{"formula": "Ni₂AuIn", "sg": "P4/mmm, No. 123", "xc": "PBEsol", "remark": "doubtful: the average over energy may be far from the value at the Fermi level itself, and can even change the other way", "density of states within about 0.2 eV of the Fermi energy [states/eV per atom]": 0.320}
{"formula": "ordered CuGeS₀.₅Te₁.₅", "sg": "R3m, No. 160", "xc": "PBEsol", "remark": "doubtful", "density of states within about 0.2 eV of the Fermi energy [states/eV per atom]": 0.495}